First-principles data

According to r²SCAN+rVV10, In-substituted wurtzite AlN (16.7% cation-site substitution) ((0001) film, +2% biaxial strain, Al40In8N48 SQS cell, homogeneous polarization switching via the h-BN-like structure) (remark: this method missed its lab check; real films switch at far lower fields) has a homogeneous-switching coercive field from the path's steepest slope, forward of 32.2 MV/cm and an intrinsic E_c from the steepest slope of the path (backward) of 32.0 MV/cm.

According to r2SCAN meta-GGA, polar Pca2₁ HfO2 with cation-site Sc and anion-site F fractions of 12.5% and 6.25% respectively (stress-free cell, one SQS of composition Hf28Sc4O60F4, uniform +P to -P reversal, polar ↔ spacer layers) (remark: the same calculation in r2SCAN+rVV10 missed its lab check; another path to the same state is lower; real films switch at far lower fields) has a homogeneous-switching coercive field from the path's steepest slope, forward of 19.1 MV/cm and an intrinsic E_c from the steepest slope of the path (backward) of 15.1 MV/cm.

At the DFT (PBEsol) level, HfO2 (Pca2₁) doped with Si at 3.12% of the cation sublattice (fully relaxed, one Hf31SiO64 SQS, uniform switching through the tetragonal P4_2/nmc structure) (remark: the same calculation in r2SCAN+rVV10 missed its lab check; real films switch at far lower fields) shows a homogeneous-switching coercive field from the path's steepest slope, forward of 12.8 MV/cm and an intrinsic E_c from the steepest slope of the path (backward) of 12.7 MV/cm.

According to r²SCAN+rVV10, Mg-substituted wurtzite ZnO (16.7% cation-site substitution) ((0001) film, -2% biaxial strain, Zn40Mg8O48 SQS cell, homogeneous polarization switching via the h-BN-like structure) (remark: this method missed its lab check; real films switch at far lower fields) has a homogeneous-switching coercive field from the path's steepest slope, forward of 38.7 MV/cm and an intrinsic E_c from the steepest slope of the path (backward) of 38.3 MV/cm.

According to DFT-LDA, HfO2 (Pca2₁) doped with Sn at 6.25% of the cation sublattice (zero pressure, single Hf30Sn2O64 SQS realization, uniform (no nucleation or domain walls) switching via Pbcm with through-plane O displacement past the cations) (remark: the same calculation in r2SCAN+rVV10 missed its lab check; real films switch at far lower fields) has a homogeneous-switching coercive field from the path's steepest slope, forward of 17.8 MV/cm and an intrinsic E_c from the steepest slope of the path (backward) of 17.7 MV/cm.

According to DFT-LDA, polar o-Hf0.5Zr0.5O2 co-doped on the cation sublattice with Gd (12.5%) and Ta (12.5%) (fully relaxed, one Hf12Zr12Gd4Ta4O64 SQS, uniform switching through the tetragonal P4_2/nmc structure) (remark: the same calculation in r2SCAN+rVV10 missed its lab check; real films switch at far lower fields) has a homogeneous-switching coercive field from the path's steepest slope, forward of 10.1 MV/cm and an intrinsic E_c from the steepest slope of the path (backward) of 10.6 MV/cm.

According to r2SCAN meta-GGA, polar orthorhombic (Pca21) Hf0.5Zr0.5O2 with Gd on 6.25% of the cation sites and compensating vacancies on 1.56% of the O sites ((111) film at -3% biaxial strain, one quasi-random Hf15Zr15Gd2O63 cell, uniform polarization reversal with oxygen crossing the cation planes, through Pbcm) (remark: the same calculation in r2SCAN+rVV10 missed its lab check; real films switch at far lower fields) has a homogeneous-switching coercive field from the path's steepest slope, forward of 14.0 MV/cm and an intrinsic E_c from the steepest slope of the path (backward) of 14.3 MV/cm.

At the DFT (PBEsol) level, Gd-substituted wurtzite GaN (16.7% cation-site substitution) ((0001) film, -1% biaxial strain, Ga40Gd8N48 SQS cell, homogeneous polarization switching via the h-BN-like structure) (remark: the same calculation in r2SCAN+rVV10 missed its lab check; real films switch at far lower fields) shows a homogeneous-switching coercive field from the path's steepest slope, forward of 39.2 MV/cm and an intrinsic E_c from the steepest slope of the path (backward) of 38.3 MV/cm.

According to DFT (PBEsol), polar orthorhombic (Pca21) ZrO2 with Mn on 6.25% of the cation sites and compensating vacancies on 3.12% of the O sites (fully relaxed, one Zr30Mn2O62 SQS, uniform switching through the tetragonal P4_2/nmc structure) (remark: the same calculation in r2SCAN+rVV10 missed its lab check; probably an upper bound; real films switch at far lower fields) has a homogeneous-switching coercive field from the path's steepest slope, forward of 8.0 MV/cm and an intrinsic E_c from the steepest slope of the path (backward) of 4.1 MV/cm.

At the DFT (PBEsol) level, polar o-HfO2 co-doped on the cation sublattice with Y (12.5%) and Ta (12.5%) (zero pressure, single Hf24Y4Ta4O64 SQS realization, uniform (no nucleation or domain walls) switching via Pbcm with through-plane O displacement past the cations) (remark: the same calculation in r2SCAN+rVV10 missed its lab check; real films switch at far lower fields) shows a homogeneous-switching coercive field from the path's steepest slope, forward of 17.9 MV/cm and an intrinsic E_c from the steepest slope of the path (backward) of 18.7 MV/cm.

At the r2SCAN meta-GGA level, polar orthorhombic (Pca21) Hf0.5Zr0.5O2 with Dy on 6.25% of the cation sites and compensating vacancies on 1.56% of the O sites (stress-free cell, one SQS of composition Hf15Zr15Dy2O63, uniform +P to -P reversal, polar ↔ spacer layers) (remark: the same calculation in r2SCAN+rVV10 missed its lab check; real films switch at far lower fields) shows a homogeneous-switching coercive field from the path's steepest slope, forward of 10.7 MV/cm and an intrinsic E_c from the steepest slope of the path (backward) of 8.5 MV/cm.

According to r2SCAN meta-GGA, Sc-substituted wurtzite AlN (25% cation-site substitution) (unstressed, one Al36Sc12N48 SQS, uniform polarity inversion across the flat-layer hexagonal state) (remark: the same calculation in r2SCAN+rVV10 missed its lab check; real films switch at far lower fields) has a homogeneous-switching coercive field from the path's steepest slope, forward of 18.5 MV/cm and an intrinsic E_c from the steepest slope of the path (backward) of 17.8 MV/cm.

According to r²SCAN+rVV10, La-substituted wurtzite Al0.75Sc0.25N (8.33% cation-site substitution) ((0001) film, +3% biaxial strain, Al32Sc12La4N48 SQS cell, homogeneous polarization switching via the h-BN-like structure) (remark: this method missed its lab check; real films switch at far lower fields) has a homogeneous-switching coercive field from the path's steepest slope, forward of 17.9 MV/cm and an intrinsic E_c from the steepest slope of the path (backward) of 16.5 MV/cm.

At the DFT (PBEsol) level, Al–Si co-doped polar o-phase Hf0.5Zr0.5O2 (Pca2_1) with Al on 6.25% and Si on 3.12% of cation sites, compensated by vacancies on 1.56% of O sites (zero pressure, single Zr15Hf14Al2SiO63 SQS realization, uniform (no nucleation or domain walls) switching via Pbcm with through-plane O displacement past the cations) (remark: the same calculation in r2SCAN+rVV10 missed its lab check; the polar phase is strongly distorted; real films switch at far lower fields) shows a homogeneous-switching coercive field from the path's steepest slope, forward of 15.4 MV/cm and an intrinsic E_c from the steepest slope of the path (backward) of 32.0 MV/cm.

According to r2SCAN meta-GGA, Al–Gd co-doped polar o-phase ZrO2 (Pca2_1) with Al on 3.12% and Gd on 3.12% of cation sites, compensated by vacancies on 1.56% of O sites (fully relaxed, one Zr30AlGdO63 SQS, uniform switching through the tetragonal P4_2/nmc structure) (remark: the same calculation in r2SCAN+rVV10 missed its lab check; real films switch at far lower fields) has a homogeneous-switching coercive field from the path's steepest slope, forward of 8.8 MV/cm and an intrinsic E_c from the steepest slope of the path (backward) of 7.4 MV/cm.

At the r²SCAN+rVV10 level, polar orthorhombic (Pca21) ZrO2 with Mg on 6.25% of the cation sites and compensating vacancies on 3.12% of the O sites (zero pressure, single Zr30Mg2O62 SQS realization, uniform (no nucleation or domain walls) switching via Pbcm with through-plane O displacement past the cations) (remark: this method missed its lab check; real films switch at far lower fields) shows a homogeneous-switching coercive field from the path's steepest slope, forward of 19.9 MV/cm and an intrinsic E_c from the steepest slope of the path (backward) of 12.6 MV/cm.

According to DFT (PBEsol), Hf0.5Zr0.5O2 (Pca2₁) doped with Ti at 6.25% of the cation sublattice (ε = -3% (biaxial), (001) film, Hf15Zr15Ti2O64 SQS supercell, uniform P reversal along the tetragonal-mediated path) (remark: the same calculation in r2SCAN+rVV10 missed its lab check; real films switch at far lower fields) has a homogeneous-switching coercive field from the path's steepest slope, forward of 16.5 MV/cm and an intrinsic E_c from the steepest slope of the path (backward) of 16.4 MV/cm.

At the DFT (PBEsol) level, wurtzite AlN with Sc on 16.7% of the cation sites ((0001) film at -3% biaxial strain, one quasi-random Al40Sc8N48 cell, uniform polarization reversal through the layered hexagonal structure) (remark: the same calculation in r2SCAN+rVV10 missed its lab check; real films switch at far lower fields) shows a homogeneous-switching coercive field from the path's steepest slope, forward of 41.5 MV/cm and an intrinsic E_c from the steepest slope of the path (backward) of 41.8 MV/cm.

At the DFT-LDA level, polar orthorhombic (Pca21) HfO2 with Al on 12.5% of the cation sites and compensating vacancies on 3.12% of the O sites (stress-free, one quasi-random Hf28Al4O62 cell, uniform polarization reversal with oxygen crossing the cation planes, through Pbcm) (remark: the same calculation in r2SCAN+rVV10 missed its lab check; a more distorted form of the stress-free polar phase is lower; real films switch at far lower fields) shows a homogeneous-switching coercive field from the path's steepest slope, forward of 18.7 MV/cm and an intrinsic E_c from the steepest slope of the path (backward) of 17.6 MV/cm.

At the r²SCAN+rVV10 level, polar orthorhombic (Pca21) ZrO2 with La on 12.5% of the cation sites and compensating vacancies on 3.12% of the O sites, with the dopants filling adjacent cation planes in turn, normal to the polar phase's b axis (stress-free, Zr28La4O62 cell, uniform polarization reversal with oxygen crossing the cation planes, through Pbcm) (remark: this method missed its lab check; includes an atom's hop to another site; real films switch at far lower fields) shows a homogeneous-switching coercive field from the path's steepest slope, forward of 16.1 MV/cm and an intrinsic E_c from the steepest slope of the path (backward) of 12.7 MV/cm.

According to DFT (PBEsol), magnesium- and titanium-codoped wurtzite GaN, with 16.7% and 16.7% of cation sites occupied, respectively (unstressed, one Ga32Mg8Ti8N48 SQS, uniform polarity inversion across the flat-layer hexagonal state) (remark: the same calculation in r2SCAN+rVV10 missed its lab check; real films switch at far lower fields) has a homogeneous-switching coercive field from the path's steepest slope, forward of 23.3 MV/cm and an intrinsic E_c from the steepest slope of the path (backward) of 24.1 MV/cm.

According to r²SCAN+rVV10, La-substituted wurtzite Al0.67Sc0.33N (4.17% cation-site substitution) (unstressed, one Al30Sc16La2N48 SQS, uniform polarity inversion across the flat-layer hexagonal state) (remark: this method missed its lab check; real films switch at far lower fields) has a homogeneous-switching coercive field from the path's steepest slope, forward of 15.2 MV/cm and an intrinsic E_c from the steepest slope of the path (backward) of 16.7 MV/cm.

According to r2SCAN meta-GGA, polar orthorhombic (Pca21) ZrO2 with Lu on 12.5% of the cation sites and compensating vacancies on 3.12% of the O sites (stress-free cell, one SQS of composition Zr28Lu4O62, uniform +P to -P reversal, polar ↔ spacer layers) (remark: the same calculation in r2SCAN+rVV10 missed its lab check; real films switch at far lower fields) has a homogeneous-switching coercive field from the path's steepest slope, forward of 6.8 MV/cm and an intrinsic E_c from the steepest slope of the path (backward) of 3.1 MV/cm.

According to r2SCAN meta-GGA, wurtzite Al0.67Sc0.33N alloyed with Ca at 2.08% of the metal sites and O at 2.08% of the non-metal sites (unstressed, one Al31Sc16CaN47O SQS, uniform polarity inversion across the flat-layer hexagonal state) (remark: the same calculation in r2SCAN+rVV10 missed its lab check; real films switch at far lower fields) has a homogeneous-switching coercive field from the path's steepest slope, forward of 13.2 MV/cm and an intrinsic E_c from the steepest slope of the path (backward) of 13.5 MV/cm.